{"formula": "amorphous In-Zn oxide (In:Zn = 1:2)", "case": "O atom (bonded to 2 In and 2 Zn; 3.03 Å from the defect) at interstitial H (charge -1; as a hydroxyl; nearest metals Zn at 2.5 Å, Zn at 2.5 Å, In at 2.5 Å, Zn at 2.6 Å and Zn at 2.8 Å)", "xc": "DFT-r2SCAN", "remark": "such values missed their lab check; a learned potential made the glass; metals trap two of the electrons, and in HSE06 such forms are almost never as stable as charge +1", "nuclear quadrupole coupling constant C_Q of ¹⁷O [MHz]": 2.53, "quadrupole asymmetry parameter η": 0.68}
{"formula": "a-In-Zn-O (In:Zn = 1:3) containing an O_i defect", "case": "at a site where it rests at charge 0 as a peroxide ion, with O bonded to Zn at 1.94 Å, Zn at 2.09 Å, In at 2.42 Å, and O bonded to Zn at 2.01 Å, In at 2.16 Å, Zn at 2.50 Å", "xc": "DFT-r2SCAN", "remark": "a learned potential made the glass; not checked against measurements, and a related check on crystals missed; one site in one model", "(0/2-) charge transition level above the VBM [eV]": 0.63}
{"formula": "cubic scandium rhodium carbide ScRh3C", "sg": "Pm-3m", "case": "geometry optimized at the r²SCAN level", "xc": "LAK + Boltzmann transport with a constant mean free path", "remark": "the same calculation in r2SCAN missed its lab check; its Fermi surface is small, so slight doping could change this greatly", "normal Hall coefficient at 295 K (low field, negative for n-type conduction) [×10⁻¹⁰ m³/C]": -4.31}
{"formula": "borophosphosilicate glass with three B and two P to 14 Si (modelled as Si28B6P4O75)", "case": "one H2O molecule, at one cell's lowest site, centred 2.81 Å from the nearest atom of the undisturbed glass, closest contact H to O 1.88 Å, at rest", "xc": "r²SCAN+rVV10", "remark": "the glass is a bond-switching model", "atoms-in-molecules (AIM) net molecular charge [e]": 0.00, "maximum intramolecular bond distance [Å]": 0.974, "largest atomic displacement u_max (glass atoms only) [Å]": 0.18, "deformation energy of the glass [eV]": 0.08}